First-principles data

Pd-Cu-Bi compound Pd9Cu2Bi in P4/mmm, No. 123, neutral Bi on the Cu site, supercell size: 24 atoms by v2-sregTM → density of states N(E) averaged over approximately EF ± 0.4 eV 0.775 states/eV per atom